Simulation summary

ordered Re3Si0.5Ge0.5C in P4/mmm, no. 123 / DFT-PBEsol / enthalpy of formation 0.49 eV atom⁻¹
PbSn4Se5 in I4/mmm, no. 139 / DFT-PBE / cell volume per atom 28.5 Å³/atom
Ga5AlN6 in Cm, no. 8, +3% biaxial strain parallel to (001) / PET-OMAD-S+D3(BJ) (machine-learned potential) / cell volume per atom 11.4 Å³/atom
In4Ga3As3Sb4 in Cm, no. 8, at 4.5 GPa / PET-OMat-S (machine-learned potential) / cell volume per atom 28.2 Å³/atom
Ni6AuCu2Sn3 in P-3m1, no. 164, (0001) biaxial strain, ε_∥ = +2%, ε_⊥ = 0 / PW91 / near-Fermi-level density of states (DOS, window half-width ≈ 0.4 eV) 0.573 states/eV per atom
GaAlP2 in P3m1, +1.5% uniaxial strain along [11-20], other dimensions held / DFT-PBE / harmonic mean of the directional hole effective masses 0.305 m0 / strain energy E_s 2.036 meV per atom / uniaxial stress (tension positive) 2.169 GPa
Hg2ZnTe3 in C2, no. 5, +2% biaxial strain parallel to (100) / DFT-PBEsol / maximum distance from Te to its first-shell neighbors 3.137 Å / perpendicular strain ε_⊥ along the (100) normal -1.640 %
MoSe2 (molybdenum diselenide), isolated sheet, fixed MoS2 cell / HSE06@PBE / calculated lowest direct band-gap energy E_dir 2.591 eV
La2Ag5Al in R-3m / PET-OMat-S (machine-learned potential) / lowest optical phonon frequency at Γ (imaginary shown as negative) 13.69 1/cm
Mn3O4 (trimanganese tetroxide) in Fdd2, no. 43, -0.8% uniaxial strain parallel to [001] / DFT-PBEsol (remark: doubtful) / harmonic mean of the directional hole effective masses 3.616 m0
Mo (molybdenum) in Im-3m, no. 229 / LDA+SOC / near-Fermi-level density of states (DOS, window half-width ≈ 0.2 eV) 0.616 states/eV per atom / avg. Fermi velocity v_F 8.021 10⁵ m/s
ordered Hg0.5Zn0.5Se in P3m1, no. 156, +1% biaxial strain parallel to (0001) / hybrid DFT (HSE06) / calculated bandgap energy 0.65 eV
NbWSSe3 in P3m1, no. 156 / vdW-DF / near-Fermi-level density of states (DOS, window half-width ≈ 0.2 eV) 0.497 states/eV per atom
TmFe6Ga6 in Immm / DFT-PBE / cell volume per atom 14.1 Å³/atom
CuBiF4 in R-3m, at 5 GPa / DFT-PBE (remark: doubtful) / harmonic mean of the directional hole effective masses 6.012 m0
PtNiSi2 in Pmn21, no. 31, -3.6% biaxial strain parallel to (010) / DFT-PBE / unit-cell parameter a 3.395 Å / unit-cell parameter b 5.623 Å / cell parameter along the c axis 5.627 Å / crystallographic density D_x 9.584 g/cm^3 / mean distance to the closest neighbouring atom 2.338 Å / shortest Ni–neighbor distance in the first coordination shell 2.316 Å
LiPdIn2 in Fm-3m, no. 225 / PET-MAD-S 1.6 (machine-learned potential) / cell volume per atom 17.6 Å³/atom
4H diamond (carbon), +1.6% uniaxial strain parallel to [0001] / PET-OMat-S (machine-learned potential) / strain energy E_s 5.331 meV per atom / uniaxial stress (tension positive) 18.30 GPa
1T-HfSe2 in P-3m1, -1.5% biaxial strain in the (0001) plane / PBE+D3(BJ) / perpendicular strain ε_⊥ along the (0001) normal 0.559 %
Tl2ZnSnS4 in C2/m / MACE-MPA-0 (machine-learned potential) (remark: without LO-TO splitting) / maximum zone-center phonon frequency (no LO-TO splitting) 278 1/cm
ordered Si1.5Sn0.5C in P3m1, no. 156, -2.4% biaxial strain parallel to (0001) / PET-OMat-S (machine-learned potential) / cell volume per atom 15.4 Å³/atom
ZrSiN2O in Cc, no. 9 / DFT (LDA) / enthalpy of formation -2.10 eV atom⁻¹
Zr2VRu3Si3 in Amm2, no. 38 / DFT (LDA) / near-Fermi-level density of states (DOS, window half-width ≈ 0.2 eV) 0.691 states/eV per atom / maximum local spin moment 0.000 Bohr magnetons
BaNaAgSnSe4 in C2, no. 5, at 2 GPa / DFT-PBE / calculated lowest direct band-gap energy E_dir 1.135 eV